Calculated properties

Task: estimate the r2SCAN+rVV10 result for a free-standing (101) slab of tetragonal (P42/nmc) ZrO2 with 5 cation layers (indices based on a 3.6 × 3.6 × 5.2 Å unit cell, -1.5% in-plane biaxial strain, no adsorbates) (remark: not checked against measurements).
Answer: cation sublattice layer spacing L1–L2 (L1 at the surface, both faces averaged) 2.950 Å and cation sublattice layer spacing L2–L3 (L1 at the surface, both faces averaged) 2.999 Å

Q: What does r2SCAN+rVV10 give for a substrate-free HfO2 film 3 cation layers thick, cut parallel to the (-111) plane of the monoclinic P21/c crystal (adsorbate-free) (remark: not checked against measurements)?
A: The cation sublattice layer spacing L1–L2 (L1 at the surface, both faces averaged) is 3.153 Å.